At the PET-MAD-S 1.6 (machine-learned potential) level, ordered Zn<sub>0.5</sub>Cd<sub>0.5</sub>SnPAs (space group C2) (uniaxial strain ∥ [001]: +3%, transverse dimensions constant) (remark: without LO-TO splitting) shows a highest optical phonon frequency at Γ of 312 1/cm.
At the PET-MAD-S 1.6 (machine-learned potential) level, ordered Ga<sub>0.5</sub>Al<sub>0.5</sub>As<sub>0.25</sub>Sb<sub>0.75</sub> (space group P3m1) (+1% biaxial strain parallel to (11-20)) (remark: without LO-TO splitting) shows a highest optical phonon frequency at Γ of 325 1/cm.
At the rigid-ion Morse (force field) level, Ca<sub>3</sub>GeO<sub>5</sub> (space group P-43m) (remark: without LO-TO splitting) shows a highest optical phonon frequency at Γ of 942 1/cm.
At the MACE-MPA-0 (machine-learned potential) level, La<sub>2</sub>TiNbGe<sub>2</sub> (lanthanum titanium niobium germanide) (space group P-4m2) (remark: without LO-TO splitting) shows a highest optical phonon frequency at Γ of 197 1/cm.
At the PET-OMat-S (machine-learned potential) level, In<sub>2</sub>SnS (indium tin sulfide) (space group I-42d) (-0.75% biaxial strain parallel to (001)) (remark: without LO-TO splitting) shows a highest optical phonon frequency at Γ of 208 1/cm.
At the MACE-MPA-0 (machine-learned potential) level, the Zr-Pt-Al compound ZrPt<sub>6</sub>Al (space group P4/mmm) (remark: without LO-TO splitting) shows a highest optical phonon frequency at Γ of 241 1/cm.
According to PET-OMAD-S (machine-learned potential), BeCdSn<sub>2</sub>P<sub>4</sub> (beryllium cadmium tin phosphide) (space group I-4) (remark: without LO-TO splitting) has a highest optical phonon frequency at Γ of 541 1/cm.
At the PBEsol level, SrRhNi (space group Imma) (remark: without LO-TO splitting) shows a highest optical phonon frequency at Γ of 214 1/cm.
According to r2SCAN, Rb<sub>2</sub>SrPb<sub>2</sub>Se<sub>4</sub> (rubidium strontium lead selenide) (space group C2/m) (remark: without LO-TO splitting) has a highest optical phonon frequency at Γ of 179 1/cm.
At the PBEsol+SOC level, ordered In<sub>0.25</sub>Al<sub>0.75</sub>As<sub>0.25</sub>Sb<sub>0.75</sub> (space group Amm2) (remark: without LO-TO splitting) shows a highest optical phonon frequency at Γ of 337 1/cm.
At the r2SCAN level, ScAl<sub>5</sub>N<sub>6</sub> (scandium aluminum nitride) (space group P-4m2) (-0.8% biaxial strain parallel to (110)) (remark: without LO-TO splitting) shows a highest optical phonon frequency at Γ of 860 1/cm.
According to PET-OMat-S (machine-learned potential), ZrTiAg (space group I4mm) (remark: without LO-TO splitting) has a highest optical phonon frequency at Γ of 247 1/cm.